Simulation summary

formula, space group, functional, magnetic moment per atom [Bohr magnetons per atom]
CoZnCr4O8, "F-43m, cubic", PBE+U, 0.64